First-principles data

Crystal & Case & Theory & Remark & Piezoelectric charge coefficient (d33) [pm/V] & Piezoelectric charge coefficient (d31) [pm/V] & Piezoelectric charge coefficient (d32) [pm/V] & Piezoelectric charge coefficient (d15) [pm/V] & Piezoelectric charge coefficient (d24) [pm/V] & Clamped-film piezoelectric coefficient d33,f along c [pm/V] \\
\hline
polar orthorhombic ZrO2 (space group Pca2_1) with 6.25% of the cations replaced by Gd and 6.25% by Ta & stress-free, one quasi-random Zr28Gd2Ta2O64 cell, single domain, axis 1 the long one and 3 along the polarization as counted from fluorite & DFT (LDA) & not checked against measurements & -3.9 & -0.8 & -2.7 & -1.8 & 9.7 & -5.14 \\